r2SCAN ΔSCF on r2SCAN+rVV10 geometries gives a C atom (bonded to H, 2 C and Mg; one of 10 alike) of intact adsorbed MgCp2 on Si(100)-(2×1) with every dimer capped by one OH and one H, the OH groups aligned on one side of the row (coverage 0.85 per nm²) (remark: not checked against measurements) a C 1s core-level shift (CLS) referenced to the C atom with H, 2 C and Mg neighbors in an isolated MgCp2 molecule of -1.75 eV, an initial-state part of the C 1s shift (relative to C bonded to H, 2 C and Mg in gaseous MgCp2) of -0.60 eV and a final-state (screening) part of the C 1s shift (relative to C bonded to H, 2 C and Mg in gaseous MgCp2) of -1.15 eV. harmonic transition-state theory on r2SCAN+rVV10//rev-vdW-DF2 gives Si2H6_ads → 2 SiH3_ads on TiSi(210) (Si termination, b < c < a) (remark: the same calculation in rev-vdW-DF2 missed its lab check on barriers) a log10 of the reverse rate constant in s⁻¹ at 300 °C, per site at unit coverages of 6.5 and a base-10 logarithm of the reactive sticking coefficient at 300 °C of 0.0. LC-ωPBE-D3(BJ)/SMD//B3LYP-D4 with no outer waters gives the aqueous-phase ligand substitution step [TiO(H2O)5]²⁺ + H3PO4 ⇄ [TiO(H3PO4)(H2O)4]²⁺ + H2O (ligand, in any protonation state: phosphate) (remark: not checked against measurements, and ωB97M-V/SMD's mean absolute error on binding constants is 8.1 log units) a decadic logarithm of Keq at 25 °C of 0.7. ωB97X-D3(BJ) predicts that the gas-phase ligand exchange SiH2I2 + SiH3N(CH3)2 → SiHI2N(CH3)2 + SiH4 has an entropy change of the reaction at 298 K and 1 bar of -23.4 J/(mol K) and a ΔZPE of reaction of -2.8 kJ mol⁻¹.